{"formula": "aqueous reaction of the NH₂O⁻ ion with B(OH)₂-OSi(OH)₃ (a model cluster for borosilicate glass) that breaks the B–O bond", "case": "explicit solvation by 3 further H2O, 1 mol dm⁻³ etchant, by an associative mechanism", "xc": "ωB97M-V/C-PCM//B3LYP-D4", "remark": "this method missed its lab check; the change with temperature is unreliable", "log10 of the per-bond transition state theory rate in s⁻¹ at 80 °C in 1 M etchant": 5.7}
{"formula": "Ge-O scission by HCl (aqueous, Ge cluster model Ge(GeH₃)₃-OH)", "case": "with 3 extra waters treated explicitly, 1 mol L⁻¹ preassembled etchant, direct pathway involving no adduct", "xc": "PBE0-D3(BJ)/SMD//B3LYP-D4", "remark": "this method missed its lab check; the change with temperature is unreliable", "log10(k_Eyring/s⁻¹) per bond at 80 °C with 1 mol/L pre-associated etchant": 7.1}
{"formula": "the aqueous oxidation of the Ge-Ge bond of Ge(GeH3)3-GeH3 (a cluster model of germanium) by HO2⁻", "case": "3 further explicit waters, etchant at 1 mol/L, multistep oxidation", "xc": "PBE0-D3(BJ)/SMD//B3LYP-D4", "remark": "this method missed its lab check; the change with temperature is unreliable; ωB97M-V's barriers for Ge and SiGe are far above those from measured etch rates", "log10 of the per-bond transition state theory rate in s⁻¹ at 80 °C in 1 M etchant": -4.3}
{"formula": "the aqueous cleavage of the Ge-O bond of Ge(OH)3-OGe(OH)3 (a cluster model of GeO2) by H2SO4", "case": "3 further explicit waters, etchant at 1 mol/L, its parts already together, associative path", "xc": "PBE0-D3(BJ)/SMD//B3LYP-D4", "remark": "this method missed its lab check; the change with temperature is unreliable", "log10(k_Eyring/s⁻¹) per bond at 80 °C with 1 mol/L pre-associated etchant": 6.0, "log10(k_Eyring/s⁻¹) per bond at 160 °C with 1 mol/L pre-associated etchant": 5.0}
{"formula": "the aqueous oxidation of the Si-Si bond of Si(AsH2)(SiH3)(OH)-SiH3 (a cluster model of silicon with arsenic) by HO2⁻", "case": "3 further explicit waters, etchant at 1 mol/L, multistep oxidation", "xc": "r2SCAN-D4/SMD//B3LYP-D4", "remark": "this method missed its lab check; the change with temperature is unreliable", "log10 of the per-bond transition state theory rate in s⁻¹ at 80 °C in 1 M etchant": 7.3}
{"formula": "Si-Cl bond breaking in SiH₃-Cl (etch species: HF₂⁻, solvent: water)", "case": "explicit solvation by 3 further H2O, 1 mol dm⁻³ etchant, by an associative mechanism", "xc": "r2SCAN-D4/SMD//B3LYP-D4", "remark": "this method missed its lab check; the change with temperature is unreliable; rough, as its top isn't a saddle", "log10 of the per-bond transition state theory rate in s⁻¹ at 80 °C in 1 M etchant": 8.2}
{"formula": "reaction in which HO₂⁻ in water oxidizes the silicon–silicon bond of the Si model cluster SiH₂(OH)-SiH₂F", "case": "stepwise oxidation mechanism, 3 additional explicit waters, etchant concentration 1 mol/L", "xc": "DLPNO-CCSD(T)/CBS//B3LYP-D4 plus ωB97M-V/SMD solvation", "remark": "this method missed its lab check; the change with temperature is unreliable", "log10 of the per-bond transition state theory rate in s⁻¹ at 80 °C in 1 M etchant": 8.3}
{"formula": "Si-Si oxidation in the Si(SiH₃)₂(OH)-SiH₃ silicon cluster model by H₂O₂(aq)", "case": "stepwise oxidation mechanism, 6 additional explicit waters, etchant concentration 1 mol/L", "xc": "LC-ωPBE-D3(BJ)/SMD//B3LYP-D4", "remark": "this method missed its lab check; the change with temperature is unreliable", "log10 of the per-bond transition state theory rate in s⁻¹ at 80 °C in 1 M etchant": -4.4}
{"formula": "aqueous cleavage of the Si-O bond of Si(OH)3-OPO(OH)2 (a cluster model of phosphosilicate glass) by HF with H3O⁺", "case": "microsolvated by 3 additional H2O, c(preassociated etchant) = 1 mol/L, associative path", "xc": "PBE0-D3(BJ)/SMD//B3LYP-D4", "remark": "this method missed its lab check; the change with temperature is unreliable", "log10(k_Eyring/s⁻¹) per bond at 80 °C with 1 mol/L pre-associated etchant": 6.7}
{"formula": "HO₂⁻-driven oxidation in aqueous medium of the Ge–Si bond in a cluster mimicking SiGe beneath a native oxide film (Ge(OSiH₃)(SiH₃)₂-SiH₃)", "case": "stepwise oxidation mechanism, 3 additional explicit waters, etchant concentration 1 mol/L", "xc": "r2SCAN-D4/SMD//B3LYP-D4", "remark": "this method missed its lab check; the change with temperature is unreliable; ωB97M-V's barriers for Ge and SiGe are far above those from measured etch rates", "log10 of the per-bond transition state theory rate in s⁻¹ at 80 °C in 1 M etchant": 8.6}
{"formula": "SiF₂-Si bond cleavage on model Si(100) (edge of a Si10 cage, H caps, etching species: HF, solvent: water)", "case": "explicit solvation by 3 further H2O, 1 mol dm⁻³ etchant, by an associative mechanism", "xc": "LC-ωPBE-D3(BJ)/SMD//B3LYP-D4", "remark": "this method missed its lab check; the change with temperature is unreliable; B3LYP-D4 and ωB97M-V disagree, so the saddle may be misplaced", "log10 of the per-bond transition state theory rate in s⁻¹ at 80 °C in 1 M etchant": -1.2}
{"formula": "Ge–Si bond cleavage in Ge(SiH₃)(OH)₂-SiH₃ (SiGe cluster model) by OH⁻ and N(CH₃)₄⁺ in aqueous solution", "case": "microsolvated by 3 additional H2O, c(preassociated etchant) = 1 mol/L, associative path", "xc": "r2SCAN-D4/SMD//B3LYP-D4", "remark": "this method missed its lab check; the change with temperature is unreliable; ωB97M-V's barriers for Ge and SiGe are far above those from measured etch rates", "log10(k_Eyring/s⁻¹) per bond at 80 °C with 1 mol/L pre-associated etchant": 1.4}
{"formula": "reaction in which Cl₂ in water oxidizes the silicon–germanium bond of the SiGe model cluster Si(GeH₃)(OH)₂-GeH₃", "case": "microsolvated by 3 additional waters, 1 mol/L etchant, concerted oxidation", "xc": "PBE0-D3(BJ)/SMD//B3LYP-D4", "remark": "this method missed its lab check; the change with temperature is unreliable; ωB97M-V's barriers for Ge and SiGe are far above those from measured etch rates", "log10 of the per-bond transition state theory rate in s⁻¹ at 80 °C in 1 M etchant": 3.2}
{"formula": "aqueous-phase scission of the indium–oxygen bond in InF₂(H₂O)-OIn(OH)₂(H₂O) (a molecular model for In₂O₃) by the F⁻ ion", "case": "extra explicit waters: 3, etchant: 1 M, path: new group binds to the metal first", "xc": "ωB97M-V/C-PCM//B3LYP-D4", "remark": "this method missed its lab check; the change with temperature is unreliable; the metal has fewer neighbors than in many solids, so may react far more easily than its film; the metal may hold too few waters; ωB97M-V's barriers on metals are below measured ones; forms with a further bridge, which can be much lower, were left out", "log10 of the per-bond transition state theory rate in s⁻¹ at 80 °C in 1 M etchant": 3.7}
{"formula": "the aqueous cleavage of the Si-Cl bond of Si(OSiH3)2(OH)-Cl (a cluster model of SiO2 with leftover Cl) by acid hydrolysis with H3O⁺", "case": "3 further explicit waters, etchant at 1 mol/L, associative path", "xc": "LC-ωPBE-D3(BJ)/SMD//B3LYP-D4", "remark": "this method missed its lab check; the change with temperature is unreliable; probably too high, as the hydronium must stay beside the bond", "log10 of the per-bond transition state theory rate in s⁻¹ at 80 °C in 1 M etchant": 0.0, "log10 of the per-bond transition state theory rate in s⁻¹ at 160 °C in 1 M etchant": 0.3}
{"formula": "the aqueous cleavage of the Si-Si bond of SiH-Si under the dimer of a nine-atom cage cut from Si(100) and capped with H (a cluster model of silicon) by OH⁻", "case": "3 further explicit waters, etchant at 1 mol/L, associative path", "xc": "PBE0-D3(BJ)/SMD//B3LYP-D4", "remark": "this method missed its lab check; the change with temperature is unreliable", "log10 of the per-bond transition state theory rate in s⁻¹ at 80 °C in 1 M etchant": 3.2}
{"formula": "the aqueous cleavage of the Si-N bond of SiF3-NHSiH3 (a cluster model of silicon nitride) by HF with H3PO4", "case": "3 further explicit waters, etchant at 1 mol/L, its parts already together, associative path", "xc": "LC-ωPBE-D3(BJ)/SMD//B3LYP-D4", "remark": "this method missed its lab check; the change with temperature is unreliable; rough, as its top isn't a saddle; ωB97M-V's Si-N barriers are far below those from measured etch rates", "log10(k_Eyring/s⁻¹) per bond at 80 °C with 1 mol/L pre-associated etchant": 4.4, "log10(k_Eyring/s⁻¹) per bond at 160 °C with 1 mol/L pre-associated etchant": 6.1}
{"formula": "Ge–H bond oxidation by peracetic acid (PAA) in water for the Ge(SiH₃)₃-H cluster model of SiGe", "case": "microsolvated by 3 additional waters, 1 mol/L etchant, concerted oxidation", "xc": "ωB97M-V/C-PCM//B3LYP-D4", "remark": "this method missed its lab check; the change with temperature is unreliable; B3LYP-D4 and ωB97M-V disagree, so the saddle may be misplaced; probably too high, as this functional overestimates saddles with a long O-O bond; ωB97M-V's barriers for Ge and SiGe are far above those from measured etch rates", "log10 of the per-bond transition state theory rate in s⁻¹ at 80 °C in 1 M etchant": -9.0}
{"formula": "Si–N bond cleavage by aqueous HF₂⁻ in the silicon nitride cluster model Si(NH₂)₃-NHSi(NH₂)₃", "case": "explicit solvation by 3 further H2O, 1 mol dm⁻³ etchant, by an associative mechanism", "xc": "r2SCAN-D4/SMD//B3LYP-D4", "remark": "this method missed its lab check; the change with temperature is unreliable; probably overstates the barrier, as another protonated group would leave first; ωB97M-V's Si-N barriers are far below those from measured etch rates", "log10 of the per-bond transition state theory rate in s⁻¹ at 80 °C in 1 M etchant": 5.8}
{"formula": "F⁻-assisted hydrolysis of the Si–O bond in Si(OSiH₃)₂F-OSiH₃ (SiO₂ cluster model) in aqueous solution", "case": "explicit solvation by 3 further H2O, 1 mol dm⁻³ etchant, by an associative mechanism", "xc": "r2SCAN-D4/SMD//B3LYP-D4", "remark": "this method missed its lab check; the change with temperature is unreliable", "log10 of the per-bond transition state theory rate in s⁻¹ at 80 °C in 1 M etchant": 4.6}
{"formula": "aqueous cleavage of the Hf-O bond of Hf(OH)3-OTi(OH)3 (a cluster model of doped or mixed HfO2) by water", "case": "extra explicit H2O: 3, medium: pure water, reaction: hydrolysis", "xc": "r2SCAN-D4/SMD//B3LYP-D4", "remark": "this method missed its lab check; the change with temperature is unreliable; the metal has fewer neighbors than in many solids, so may react far more easily than its film; the metal may hold too few waters; ωB97M-V's barriers on metals are below measured ones; forms with a further bridge, which can be much lower, were left out", "log10 of the pseudo-first-order Eyring rate constant per bond in s⁻¹ at 80 °C in pure water": 2.6, "log10 of the pseudo-first-order Eyring rate constant per bond in s⁻¹ at 160 °C in pure water": 4.3}
{"formula": "Ge–O bond rupture in Ge(OH)₃-OH on reaction with HCl in aqueous medium", "case": "microsolvated by 3 additional H2O, c(preassociated etchant) = 1 mol/L, associative path", "xc": "PBE0-D3(BJ)/SMD//B3LYP-D4", "remark": "this method missed its lab check; the change with temperature is unreliable", "log10(k_Eyring/s⁻¹) per bond at 80 °C with 1 mol/L pre-associated etchant": 7.6}
{"formula": "the aqueous cleavage of the Si-O bond of Si(OH)3-OSi(OH)3 (a cluster model of SiO2) by HF2⁻", "case": "3 further explicit waters, etchant at 1 mol/L, associative path", "xc": "ωB97M-V/C-PCM//B3LYP-D4", "remark": "this method missed its lab check; the change with temperature is unreliable", "log10 of the per-bond transition state theory rate in s⁻¹ at 80 °C in 1 M etchant": 5.1}
{"formula": "the aqueous cleavage of the Si-O bond of SiF3-OSi(NH2)3 (a cluster model of silicon oxynitride) by HF with H3O⁺", "case": "3 further explicit waters, etchant at 1 mol/L, its parts already together, associative path", "xc": "PBE0-D3(BJ)/SMD//B3LYP-D4", "remark": "this method missed its lab check; the change with temperature is unreliable", "log10(k_Eyring/s⁻¹) per bond at 80 °C with 1 mol/L pre-associated etchant": 7.0}
{"formula": "Si-N bond breaking by aqueous N(CH₃)₄⁺/OH⁻ etchant in the Si nitride model cluster Si(OH)₃-NHSiH₃", "case": "microsolvated by 3 additional H2O, c(preassociated etchant) = 1 mol/L, associative path", "xc": "PBE0-D3(BJ)/SMD//B3LYP-D4", "remark": "this method missed its lab check; the change with temperature is unreliable; ωB97M-V's Si-N barriers are far below those from measured etch rates", "log10(k_Eyring/s⁻¹) per bond at 80 °C with 1 mol/L pre-associated etchant": 3.3}
{"formula": "the aqueous cleavage of the Si-N bond of Si(NH2)2F-NHSiH3 (a cluster model of silicon nitride) by water (helped by H3PO4)", "case": "3 further explicit waters, etchant at 1 mol/L, associative path", "xc": "ωB97M-V/C-PCM//B3LYP-D4", "remark": "this method missed its lab check; the change with temperature is unreliable; probably overstates the barrier, as another protonated group would leave first; ωB97M-V's Si-N barriers are far below those from measured etch rates", "log10 of the per-bond transition state theory rate in s⁻¹ at 80 °C in 1 M etchant": -0.6, "log10 of the per-bond transition state theory rate in s⁻¹ at 160 °C in 1 M etchant": 1.9}
{"formula": "the aqueous cleavage of the Hf-O bond of HfF3-OSi(OH)3 (a cluster model of a silicate of Hf) by OH⁻", "case": "3 further explicit waters, etchant at 1 mol/L, hydrolysis", "xc": "r2SCAN-D4/SMD//B3LYP-D4", "remark": "this method missed its lab check; the change with temperature is unreliable; rough, as its top isn't a saddle; the metal has fewer neighbors than in many solids, so may react far more easily than its film; the metal may hold too few waters; ωB97M-V's barriers on metals are below measured ones; forms with a further bridge, which can be much lower, were left out", "log10 of the per-bond transition state theory rate in s⁻¹ at 80 °C in 1 M etchant": 5.4}
{"formula": "aqueous cleavage of the Si-O bond of Si(OSiH3)2(SiH3)-OSiH3 (a cluster model of silicon's native oxide) by OH⁻", "case": "explicit solvation by 3 further H2O, 1 mol dm⁻³ etchant, by an associative mechanism", "xc": "PBE0-D3(BJ)/SMD//B3LYP-D4", "remark": "this method missed its lab check; the change with temperature is unreliable", "log10 of the per-bond transition state theory rate in s⁻¹ at 80 °C in 1 M etchant": 3.7}
{"formula": "the aqueous cleavage of the Si-Si bond of SiH2(SiH3)-SiH3 (a cluster model of silicon) by HF2⁻ with NH4⁺", "case": "3 further explicit waters, etchant at 1 mol/L, its parts already together, associative path", "xc": "DLPNO-CCSD(T)/CBS//B3LYP-D4 plus ωB97M-V/SMD solvation", "remark": "this method missed its lab check; the change with temperature is unreliable", "log10(k_Eyring/s⁻¹) per bond at 80 °C with 1 mol/L pre-associated etchant": -4.5}
{"formula": "rupture of the Ge–Si bond of GeH₂(SiH₃)-SiH₃ (a molecular model of SiGe) on water attack assisted by 1,2-diaminoethane in aqueous medium", "case": "3 more waters included explicitly, 1 mol dm⁻³ etchant, proceeds directly with no adduct", "xc": "PBE0-D3(BJ)/SMD//B3LYP-D4", "remark": "this method missed its lab check; the change with temperature is unreliable; rough, as its top isn't a saddle; ωB97M-V's barriers for Ge and SiGe are far above those from measured etch rates", "log10 of the per-bond transition state theory rate in s⁻¹ at 80 °C in 1 M etchant": -9.5}
{"formula": "aqueous-phase scission of the germanium–tin bond in GeH₃-SnH₃ (a molecular model for GeSn) by the F⁻ ion", "case": "3 more waters included explicitly, 1 mol dm⁻³ etchant, proceeds directly with no adduct", "xc": "r2SCAN-D4/SMD//B3LYP-D4", "remark": "this method missed its lab check; the change with temperature is unreliable", "log10 of the per-bond transition state theory rate in s⁻¹ at 80 °C in 1 M etchant": -7.9}
{"formula": "aqueous cleavage of the Si-Si bond of Si(OH)-Si at a corner of a ten-atom cage cut from silicon and capped with H, as on a (111) face (a cluster model of silicon) by F⁻", "case": "explicit solvation by 3 further H2O, 1 mol dm⁻³ etchant, by an associative mechanism", "xc": "r2SCAN-D4/SMD//B3LYP-D4", "remark": "this method missed its lab check; the change with temperature is unreliable", "log10 of the per-bond transition state theory rate in s⁻¹ at 80 °C in 1 M etchant": 2.6}